DFT results

* ZnInAlS4 (R3m): PBE atomic volume 20.9 Å3/atom
* K2MgH4 (I4/mmm), substitutional O impurity at the H site (2-fold site), biaxial ε_∥ = +3.6% on (001), 5% O: LDA net spin magnetisation per cell 0.976 μ_B, highest spin magnetic moment among all atomic sites 0.115 μ_B
* PbCdTe2 (R-3m), neutral Pb vacancy, 28-atom cell: WC computed largest gap near E_F 0.275 eV, computed HOMO-LUMO gap 0.000 eV
* AlGaZnO4 (Imma): PBEsol static dielectric constant ε_0 10.0
* TaGe2 (P3_212), neutral interstitial H, 27 atoms/cell: PBEsol max. displacement of host atoms 0.180 Å
* Heusler MnCo2Ge (110) surface, 4.0 Å thick layer: PBEsol E_surf 2.20 J m-2
* CdZnSeTe (P3m1): HSEsol computed minimum direct band gap 0.699 eV
* Mo2CoS4 (100) surface (C2/m), 11.3 Å thick layer: PBE WF 3.85 eV